DFT results

Compound & System & Functional & Result \\
\hline
In substituting for one Al atom at a depth of 4.0 Å in Al-terminated Al$_{3}$Ta(110) & - & rev-vdW-DF2 & Δz of In from the topmost clean-surface atoms (positive outward) -3.93 Å; off-center displacement of In 0.04 Å; nearest-neighbor In–Ta distance 2.77 Å; nearest-neighbor In–Al distance 2.89 Å; Bader charge on In -0.54 e; max. host atom displacement 0.12 Å \\
substitutional In at the Al site 2.7 Å below the Al-terminated γ-TiAl(110) surface & indices in the basis of the four-atom cell's lattice vectors & rev-vdW-DF2 & Δz of In from the topmost clean-surface atoms (positive outward) -2.73 Å; off-center displacement of In 0.01 Å; nearest-neighbor In–Al distance 2.81 Å; nearest-neighbor In–Ti distance 2.90 Å; Bader charge on In -1.20 e; max. host atom displacement 0.09 Å \\
In_Si in CoSi(100) (Co/Si-terminated, site depth 3.0 Å) & - & rev-vdW-DF2 & Δz of In from the topmost clean-surface atoms (positive outward) -2.88 Å; off-center displacement of In 0.11 Å; nearest-neighbor In–Co distance 2.45 Å; nearest-neighbor In–Si distance 2.73 Å; Bader charge on In 0.44 e; max. host atom displacement 0.30 Å \\
In in place of one Al atom 2.8 Å below the Al-terminated RuAl(100) surface & - & rev-vdW-DF2 & Δz of In from the topmost clean-surface atoms (positive outward) -2.77 Å; off-center displacement of In 0.04 Å; nearest-neighbor In–Ru distance 2.65 Å; nearest-neighbor In–Al distance 2.88 Å; Bader charge on In 0.44 e; max. host atom displacement 0.12 Å \\